{"compound": "Al2As2GaSb", "space_group": "Imm2", "system": "under biaxial strain of +3.6% in the (010) plane, other dimensions fixed", "method": "r2SCAN+D4", "strain-induced change in total energy [meV atom⁻¹]": 31.27, "average in-plane stress (tensile positive) [GPa]": 5.268}
{"compound": "Ag2InSb2Sn", "space_group": "R3m", "system": "-2.25% uniaxial deformation along [0001], cell otherwise fixed", "method": "PET-OMat-S (machine-learned potential)", "strain-induced change in total energy [meV atom⁻¹]": 2.478, "applied uniaxial stress (σ > 0 for tension) [GPa]": -1.342}
{"compound": "HgSe2Te2Zn3", "space_group": "P3m1", "system": "+3% uniaxial deformation along [11-20], cell otherwise fixed", "method": "Stillinger-Weber (force field)", "strain-induced change in total energy [meV atom⁻¹]": 6.719, "applied uniaxial stress (σ > 0 for tension) [GPa]": 2.595}
{"compound": "AlAs4In4P", "space_group": "R3m", "system": "-3% uniaxial deformation along [11-20], cell otherwise fixed", "method": "r2SCAN", "strain-induced change in total energy [meV atom⁻¹]": 8.809, "applied uniaxial stress (σ > 0 for tension) [GPa]": -3.597}